DFT results

formula, space group, case, functional, remark, result
monoclinic HfO2, P21/c, "C on O's site next to S on O's site, charge -2, on the O site with 4 Hf at 2.14 to 2.25 Å and the O site with 3 Hf at 2.04 to 2.14 Å", r²SCAN, -, "Q_Hf (Bader, single atom at r = 3.2 Å from the defect centre) 2.53 e; Q_Hf (Bader, single atom at r = 3.6 Å from the defect centre) 2.49 e; mean Bader charge on the 2 O atoms in the lower-valued of 2 groups at 3.7 Å from the defect centre -1.35 e; O QTAIM charge (single atom, 3.7 Å from the defect centre, higher-valued of 2 site types there) -1.30 e; mean Bader charge on the 2 O atoms in the lower-valued of 2 groups at 4.0 Å from the defect centre -1.35 e; O QTAIM charge (single atom, 4.0 Å from the defect centre, higher-valued of 2 site types there) -1.29 e"
surface-hydroxylated (0001) α-Al2O3 (areal density of bridging OH = 15.3 nm⁻²), -, "Hf atom (in Cl2HHfO; bonded to O and 2 Cl, and to 3 O of the surface) of the adsorbed product of the step O-HfCl3* + H2O → O-HfCl2(OH)* + HCl (earlier: HfCl4 binds at O-H and loses Cl as HCl), surface concentration Γ = 0.73 nm⁻²", r²SCAN on r²SCAN+rVV10 geometries, the product may have lower forms, atoms-in-molecules (AIM) charge on Hf in the ground state 2.58 e; atoms-in-molecules (AIM) charge on Hf with the core vacancy present and its charge counted 2.68 e; extra electrons in the adsorbate's Bader volumes with the core hole relative to the ground state (overestimate of charge transfer) 0.39
InGaZnO4, P2/m, "Li-on-Zn substitution next to a Hf-on-In substitution, Ga and Zn ordered in rows, charge 0, on the In site with 6 O at 2.17 to 2.23 Å, atom: Hf with 7 O at 2.03 to 2.35 Å, part of the defect", r²SCAN, -, QTAIM atomic charge of Hf in the ground state 2.65 e
"dried amorphous SiO2 surface with strained, exposed Si and a free OH density of 1.4 nm⁻²", -, "Hf atom (in HfI4; bonded to 4 I, and to O of the surface) of reacted HfI4 (inserted into a surface Si-O bond), surface concentration Γ = 0.69 nm⁻²", r²SCAN on r²SCAN+rVV10 geometries, "one small patch, and a learned potential made the glass; the surface is metastable, as it has a lower form; other products may be lower", atoms-in-molecules (AIM) charge on Hf in the ground state 2.13 e; atoms-in-molecules (AIM) charge on Hf with the core vacancy present and its charge counted 1.95 e; extra electrons in the adsorbate's Bader volumes with the core hole relative to the ground state (overestimate of charge transfer) 0.24
"Si(100)-(2×1), with one OH and one H on each dimer, and every OH on the same side of the row", -, "Hf atom (bonded to 4 F, and to 2 O of the surface) of intact adsorbed HfF4, coverage 0.85 per nm²", r²SCAN on r²SCAN+rVV10 geometries, -, atoms-in-molecules (AIM) charge on Hf in the ground state 2.74 e
clean CoSi2(111) surface with Si–Co–Si trilayer termination, -, "Hf atom (bonded to 4 N, and to 3 Co of the surface) of intact adsorbed Hf(NEtMe)4, surface concentration Γ = 0.91 nm⁻²", r²SCAN on r²SCAN+rVV10 geometries, -, atoms-in-molecules (AIM) charge on Hf in the ground state 2.16 e; atoms-in-molecules (AIM) charge on Hf with the core vacancy present and its charge counted 1.85 e; extra electrons in the adsorbate's Bader volumes with the core hole relative to the ground state (overestimate of charge transfer) 1.08
one Hf atom on free-standing pristine monolayer 1H-MoSe2, -, where it lands, r²SCAN+rVV10, -, Hf Bader charge 1.06 e; Hf magnetic moment (Hirshfeld) 1.91 Bohr magnetons; net magnetic moment (spin) 4 Bohr magnetons; minimum Hf–Se distance 2.54 angstrom; minimum Hf–Mo distance 3.31 angstrom
clean W(110) surface, -, "Hf atom (bonded to 4 Br, and to W of the surface) of intact adsorbed HfBr4, surface concentration Γ = 0.88 nm⁻²", r²SCAN on r²SCAN+rVV10 geometries, "at best metastable, as a reacted form is lower", atoms-in-molecules (AIM) charge on Hf in the ground state 1.64 e; atoms-in-molecules (AIM) charge on Hf with the core vacancy present and its charge counted 1.24 e; extra electrons in the adsorbate's Bader volumes with the core hole relative to the ground state (overestimate of charge transfer) 1.23
monoclinic HfO2(010) between Mo(110) electrodes, -, Hf atom (bonded to 4 O at 2.02 to 2.12 Å and 2 Mo at 2.96 to 3.32 Å; 2.6 Å into the monoclinic HfO2(010) from the electrode's outer plane) in a stack, r²SCAN, one small model of the interface, hafnium net charge from Bader partitioning of the ground-state density 2.19 e; number of electrons gained by the core-ionized atom in bands within ~1 eV of EF 0.53
one Hf atom on free-standing graphene with a divacancy rebuilt as three pentagons and three heptagons, -, where it lands, r²SCAN+rVV10, -, Hf Bader charge 1.43 e; Hf magnetic moment (Hirshfeld) 1.14 Bohr magnetons; net magnetic moment (spin) 2 Bohr magnetons; minimum Hf–C distance 2.26 angstrom
MgO(100) (clean surface), -, "Hf atom (bonded to 4 N, and to O of the surface) of intact adsorbed Hf(NMe2)4, surface concentration Γ = 0.71 nm⁻²", r²SCAN on r²SCAN+rVV10 geometries, -, atoms-in-molecules (AIM) charge on Hf in the ground state 2.39 e; atoms-in-molecules (AIM) charge on Hf with the core vacancy present and its charge counted 2.37 e; extra electrons in the adsorbate's Bader volumes with the core hole relative to the ground state (overestimate of charge transfer) 0.21
W(001)/orthorhombic Hf0.5Zr0.5O2/W(001) stack with 6.0 extra O atoms per nm², -, Hf atom (bonded to 7 O at 2.03 to 2.30 Å; 5.4 Å into the orthorhombic Hf0.5Zr0.5O2 from the electrode's outer plane that the polarization points towards) in a stack, r²SCAN, "one small model of the interface; the stack has a lower, rebuilt form", hafnium net charge from Bader partitioning of the ground-state density 2.71 e